At the PBE level, half-Heusler HfPtGe in F-43m, #216 shows a ρ_calc of 12.55 g/cm³, an energy relative to competing phases of -176 meV atom⁻¹ and a cohesive energy of the solid of 6.18 eV atom⁻¹.
According to PBE, Pb2(BF4)F3 in P3 has a ρ_calc of 4.58 g/cm³, an energy relative to competing phases of -25 meV atom⁻¹ and a cohesive energy of the solid of 4.60 eV atom⁻¹.
According to PBE, orthorhombic SnSe2 in Pnnm, #58 has a ρ_calc of 5.56 g/cm³, a cohesive energy of the solid of 2.98 eV atom⁻¹ and a total DOS at the Fermi energy of 0.04 per eV per atom. Experimentally, SnSe2 (P-3m1) has a cohesive energy of 3.03 eV per atom (heats of formation). Experimentally, SnSe2 (trigonal, P-3m1) has a density of 6.01 g/cm³.
According to r2SCAN, Ba4Cu2Hg2O9 in Pmmm has a mean atomic volume of 16 Å3/atom.
At the r2SCAN+rVV10 level, β-LiAsSe2 shows a formation energy per atom of -0.6 eV atom⁻¹.
At the r2SCAN+rVV10 level, rhombohedral Li5Pd6In5 in R-3m, #166 shows a magnetization M of 0.0 μB per atom.
At the r2SCAN+U level, orthorhombic Tl2MnI4 in Cmmm, #65 (remark: the magnetic order is undecided) shows a magnetization M of 0.0 μB per atom.
At the r2SCAN level, hexagonal ZrTiCr4 in P6_3mc, #186 shows a largest site-resolved magnetic moment of 0.94 μB, a saturation magnetic polarisation Js of 0.00 T, a magnitude of the spin polarization at the Fermi level of 0.0 % and an energy gain of the FM state over the most stable alternative spin configuration of -3 meV per magnetic atom.
At the r2SCAN+rVV10 level, triclinic PaUO4Cl2 in P-1, #2 shows a calculated band-gap energy of 1.2 eV.
According to r2SCAN+U, monoclinic FeVO4 in Cc, #9 has a calculated band-gap energy of 2.9 eV. Experimentally, FeVO4 (phase I, P-1) has a band gap of 2.1 eV.
At the PBE level, orthorhombic BaPrCuTe3 in Cmcm, #63 shows a ρ_calc of 6.00 g/cm³ and an energy relative to competing phases of -18 meV atom⁻¹.
At the r2SCAN level, CaPtIn2 in Cmcm shows a ρ_calc of 8.51 g/cm³, a cohesive energy of the solid of 3.97 eV atom⁻¹ and a total DOS at the Fermi energy of 0.40 per eV per atom.
At the r2SCAN+U level, BaTmFe4O7 in C2 shows a ρ_calc of 6.05 g/cm³ and an energy relative to competing phases of 38 meV atom⁻¹.
According to r2SCAN+D4, triclinic C8N4S6 in P-1, #2 has a magnetization M of 0.0 μB per atom.
According to r2SCAN+rVV10, GdSI in Pmmn has a magnetization M of 0.0 μB per atom.
At the r2SCAN+rVV10 level, hexagonal PbThF6 in P-6m2, #187 shows a magnetization M of 0.0 μB per atom.
At the r2SCAN level, triclinic AlB3O6 in P-1, #2 shows a formation energy per atom of -2.7 eV atom⁻¹.
At the r2SCAN level, orthorhombic LiMgN shows a formation energy per atom of -0.8 eV atom⁻¹.
According to PBE, EuBeSbH in P4/nmm has a ρ_calc of 6.53 g/cm³, an energy relative to competing phases of 71 meV atom⁻¹, a cohesive energy of the solid of 3.11 eV atom⁻¹ and a total DOS at the Fermi energy of 0.22 per eV per atom.
According to r2SCAN, trigonal SrLuO2F in P-3m1, #164 has a formation energy per atom of -3.7 eV atom⁻¹.
According to LDA, Al3B2P3O12(PO4)2 in I-4 (compare: mixture) has a V0 (LDA) of 12.43 Å3/atom and an E_f (LDA) of -2.800 eV atom⁻¹.
At the r2SCAN+D3 level, orthorhombic BiCuS2 in Pnma, #62 shows a ρ_calc of 6.50 g/cm³ and an energy relative to competing phases of 0 meV atom⁻¹. In the lab, BiCuS2 (Pnma) shows a density of 6.393 g/cm³ (emplectite, single crystal, X-ray density, X-ray diffraction).
According to HSE06, tetragonal CuMnF6 in I4/mmm, #139 has a calculated smallest direct band-gap energy Eg,dir of 3.35 eV.
At the PBE level, C11b HfPd2 shows a modulus of rigidity of 39 GPa and a Young's modulus of 108 GPa.
At the r2SCAN level, orthorhombic KCuAgAs4 in F222, #22 shows a magnetization M of 0.0 μB per atom.
According to PBE, orthorhombic ErAlO3 in Pnma, #62 has a ρ_calc of 7.82 g/cm³ and an energy relative to competing phases of 18 meV atom⁻¹.
At the r2SCAN+U level, MgMn3Fe8O16 in P-4m2 shows a largest site-resolved magnetic moment of 4.00 μB, a saturation magnetic polarisation Js of 0.94 T and an energy gain of the FM state over the most stable alternative spin configuration of -142 meV per magnetic atom.
At the r2SCAN level, rhombohedral CaHf3Se6Cl2 in R-3m, #166 shows a mean atomic volume of 27 Å3/atom.
According to PBE, monoclinic Tm3O3(BO3) in P2_1/m, #11 (remark: 4f moments left out) has a magnetization M of 0.0 μB per atom.
At the r2SCAN level, cubic LiNi3B in Pm-3m, #221 shows a magnetization M of 0.0 μB per atom.
At the PBE level, cubic VMoCo2 in Fm-3m, #225 shows a magnetization M of 1.1 μB per atom.
At the r2SCAN level, tetragonal BaMnRuAs2 in P4/mmm, #123 shows a mean atomic volume of 22 Å3/atom.